{"compound": "w-Al0.67Sc0.33N(0001) capacitor (Pt(111) electrodes, shorted, V = 0)", "system": "8 cation planes, ordered alloy, rarer cation in zigzag chains, fcc Pt strained to fit, abrupt single-domain slab, top electrode terminated by an Ru plane in place of its first Pt plane, P pointing away from the top interface", "method": "RPBE on r2SCAN+rVV10 geometries", "remark": "the same calculation in HSE06 missed its lab check; an electrode reconstructed", "electron barrier (interface that the polarization points away from) [eV]": 1.42, "electron barrier (interface that the polarization points toward) [eV]": 2.01, "hole barrier (interface that the polarization points away from) [eV]": 1.60, "hole barrier (interface that the polarization points toward) [eV]": 1.01}
{"compound": "rearranged bare monoclinic ZrO2(001) after adsorption of 8.4 HCl/nm²", "system": "1.07 nm² surface cell", "method": "r2SCAN+rVV10", "remark": "a rebuilt layer, which a real surface needn't reach", "mean Bader charge (added H bonded to 1 O) [e]": 0.63, "mean H-O bond length (added H bonded to 1 O) [Å]": 0.976}
{"compound": "lone Zr ad-atom on W(110)", "method": "RPBE", "remark": "the same calculation in r2SCAN+rVV10 missed its lab check on metal adatoms", "adsorption energy from the free atom (negative if bound) [eV]": -5.948}
{"compound": "loss of one F atom from adsorbed MoOF4 to the Mo(110) surface, leaving MoOF3* and F*, at a fluorine precoverage of 10.7 atoms per nm²", "system": "surface cell area 1.12 nm²", "method": "harmonic transition-state theory on rev-vdW-DF2", "remark": "this method missed its lab check on clean surfaces' barriers; the layer has a lower arrangement that the search missed; the layer rearranges into a higher form than its reference, and a lower one may exist; may be too fast, as any rise to the separated fragments isn't counted", "log10 of the reaction probability per collision from the gas (300 °C, if the layer doesn't block it)": 0.0}